| formula | system | method | remark | minimum interatomic distance to Sr [Å] |
|---|---|---|---|---|
| an extra Sr atom in hydrogenated amorphous silicon carbide (SiC:H) with 42% H | charge +2, mean over cells' lowest sites | r2SCAN | this method missed its lab check; the glass is a bond-switching model | 2.35 |